1. D019 Mn3Ga [P63/mmc]: r²SCAN total solar absorptance of a smooth, flat surface 46 %, light transmittance τ_v of a layer of thickness 10 nm under daylight illumination 29.9 %, −ε′/ε″ (555 nm) 0.00, reflectance R at λ = 555 nm 46 %
2. NaAgV2O4F4 [#13]: r²SCAN shear modulus 24 GPa, E 63 GPa
3. stannite-type CuZn2GaS4: a fit to the RPA's screening (on r2SCAN's bands) inverse screening radius 1.28 Å⁻¹
4. GaAl7P8 [F-43m]: r2SCAN+rVV10 shear modulus 52 GPa, E 131 GPa
5. Y5N4 [#164]: r²SCAN shear modulus 65 GPa, E 166 GPa
6. TlAgCdTe3 [#8], temperature: 300: Boltzmann equation in PET-MAD, on a structure that the potential relaxed and DFT didn't (remark: without scattering by electrons) largest principal value of the lattice thermal conductivity tensor at 300 K (machine learning interatomic potential, phonon BTE) 1.40 W/(m K), min. principal κ_L (300 K, BTE, MLIP) 1.24 W/(m K), ratio of κ_L along the most conductive direction to that along the least conductive at 300 K (Boltzmann transport, ML interatomic potential) 1.14, aa component of the lattice thermal conductivity tensor at 300 K (phonon Boltzmann equation, ML interatomic potential) 1.35 W/(m K), κ_lat along the b axis at 300 K from the phonon Boltzmann equation with a machine-learned potential 1.35 W/(m K), c-axis lattice thermal conductivity at 300 K from the Boltzmann transport equation with a machine-learned potential 1.24 W/(m K)
7. Dy2V2O7 [Fd-3m]: HSE06 (remark: 4f levels left out) calculated direct band gap 2.26 eV
8. copper chromium diselenide [#160]: r²SCAN calculated band gap 0.38 eV
9. Ti4Al2ON [#164]: r2SCAN with the coupling to phonons linear specific heat coefficient γ_el (r2SCAN, incl. any SOC correction) 16.60 mJ/(mol K²)
10. Al4GeS7 [Pmn21]: r²SCAN bulk modulus 26 GPa
11. CdAlSbTe [Pca21]: r²SCAN net magnetization 0.00 μB per atom
12. CoHf2N2 [#139]: r²SCAN calculated band gap 0.00 eV
13. Cd2Zn2TeSe3 [#5]: r2SCANh atomic volume 26.9 Å3/atom
14. YRh2B2C [#139]: r²SCAN net transport spin polarization along the majority-spin direction 0.00 %, minimum directional plasma frequency 4.33 eV, free-carrier plasma frequency along the direction where it is highest 4.78 eV, ρ_0λ 13.6 10⁻¹⁶ Ω m², best-axis ρλ product 13.0 10⁻¹⁶ Ω m², (ρλ)_max (worst axis) 15.2 10⁻¹⁶ Ω m²
15. B2 nickel monoaluminide: isotropic Eliashberg theory in r2SCAN superconducting critical temperature T_c from the isotropic Eliashberg equations 0.0 K
16. D023-ZrGa3 [#139]: r2SCAN, Reuss's bound at 300 K B_R (300 K, r2SCAN) 101.4 GPa